- Ca6RuPd2 (P-62m): r2SCAN net magnetization 0.00 μB/atom
- Al8CO4N4 (P1), temperature: 1600: PET-MAD, by classical dynamics mean CLTE, 300 K to 1600 K (MD, universal potential) 6.4 10⁻⁶/K
- Lu2Sc2C3 (I2_13): r2SCAN+rVV10 ΔE_f -0.59 eV atom⁻¹
- Ni3Ga2Al(10-10) surface (P-3m1), without spin polarization: r2SCAN workfunction 4.69 eV
- Cs3In2B4N4 (P3m1): r2SCAN+rVV10 net magnetization 0.01 μB/atom
- rutile hafnium dioxide: r2SCAN computed E_g^dir 4.53 eV [measured: HfO2 (phase not stated): smallest direct gap 5.9 eV]
- Hg2Cd2TeSe3 (C2), temperature: 300, mass of: Cd, mass: 200.6: Boltzmann equation in r2SCAN+rVV10, with Cd's mass set to 200.6 off-diagonal share of the phonon thermal conductivity at 300 K from r2SCAN Boltzmann transport with one atomic species assigned a different mass 18.88 %, 4-phonon to total scattering rate ratio τ_4ph⁻¹/τ_tot⁻¹ for heat-carrying modes with one element's mass rescaled (phonon BTE, r2SCAN, 300 K) 46.2 %, phonon MFP at 50% κ_L accumulation at 300 K from the r2SCAN BTE with the atomic mass of one element modified 4.5 nm, BTE-calculated LTC along the a axis at 300 K using r2SCAN with one element assigned a different mass 0.50 W m⁻¹ K⁻¹, phonon thermal conductivity along the b axis at T = 300 K from r²SCAN Boltzmann transport calculations with the mass of one atomic species modified 0.54 W m⁻¹ K⁻¹, κ_L along c at 300 K (r2SCAN BTE, mass of one atomic species changed) 0.48 W m⁻¹ K⁻¹
- quaternary Heusler MnCoNiSn (F-43m), (111) surface: r2SCAN surface energy σ 1.93 J/m²
- MnAs3 (Im-3): r2SCAN modulus of rigidity (G) 41 GPa, Young's modulus of elasticity 89 GPa
- Cu2ThTi2O7 (C2/m): DD-r2SCANH with spin-orbit coupling computed E_g 2.23 eV
- K4Ba4Bi4HfSn3O24 (I-42m): r2SCAN computed E_g 0.00 eV
- Ba2CuPaO6 (Fm-3m): r2SCAN ΔE_f -2.81 eV atom⁻¹
- CuMgZnTe3(013) surface (P-1): r2SCAN+rVV10 surface energy σ 0.32 J/m²
- Na3Sc8Zr3S16 (R3m): r2SCAN compression modulus 65 GPa
- Zn2AlO2(BO3) (Pbam): r2SCAN ΔE_f -2.36 eV atom⁻¹
- MgNb4C2 (P63/mmc): r2SCAN volumetric mass density 6.55 g cm⁻³, signed distance to the hull of all other phases (positive above) 71 meV atom⁻¹, atomisation energy per atom 6.53 eV atom⁻¹, DOS at the Fermi level 0.39 per eV per atom
- NiAs-type PtBi (P63/mmc), (21-30) surface: r2SCAN+rVV10 surface energy σ 0.94 J/m²
- CuB24N24 (P-31m): r2SCAN+D4 ΔE_f -1.28 eV atom⁻¹
- Hf5CN4 (I4/m), Cu at infinite dilution: r2SCAN dissolution energy of copper 1.35 eV, Cu solution enthalpy at saturation 1.35 eV, relaxation volume of the Cu solute -0.4 Å^3, ΔH_sol(saturation) − ΔH_sol(elemental reference) 0.00 eV
- Ta4Ir5Ga (C2/m): r2SCAN net magnetization 0.00 μB/atom
- Sc2TeS2 (Immm): r2SCAN+rVV10 cell volume per atom 24.8 Å³ per atom
- Sr5LaV2O7N3 (P-1): r2SCAN computed E_g 2.57 eV
- copper aluminate(110) surface (I4_1/amd): r2SCAN+U ionisation energy 6.24 eV
- Pd11Ag24Te (P1): r2SCAN cell volume per atom 16.6 Å³ per atom
- LaPtAl (Pnma): r2SCAN, from the Fermi surface average Drude plasma frequency 2.58 eV
- HfTi2Nb2C4As (R-3m): r2SCAN surface formation energy of the most favourable termination of the easiest face at the C-rich extreme 1.37 J/m², work function Φ for the most stable facet and termination at the C-rich limit 3.79 eV
- Mn12In4B3 (Im-3m), point defect H_i: r2SCAN (remark: in a cell of 19 atoms) binding energy of a single interstitial H atom 0.21 eV, excess volume of the cell with one added H atom over the pristine cell -2.3 Å^3
- MgMoS4(001) surface (C2/m): band alignment in G0W0 (on r2SCAN's bands) G0W0 ionization potential of the most stable surface 7.31 eV, E_vac − E_CBM (G_0W_0) 5.37 eV
- Co5Ga4Bi2 (C2/m): r2SCAN ΔE_f -0.04 eV atom⁻¹
- Ba3SrHf4O12 (I4/mmm): r2SCAN ΔE_f -3.64 eV atom⁻¹
- Ba3PO2N2H (Pnma): HSE06 computed E_g 3.75 eV
- Co3RuAl4 (R-3m): r2SCAN charge-current spin polarization P_j (majority spin positive) 0.00 %, lowest plasma frequency ω_p along any direction 3.99 eV, free-carrier plasma frequency along the direction where it is highest 4.63 eV, ρλ 17.1 10⁻¹⁶ Ω m², ρλ along the best axis 15.7 10⁻¹⁶ Ω m², resistivity times electron mean free path along the axis where the product is largest 20.7 10⁻¹⁶ Ω m²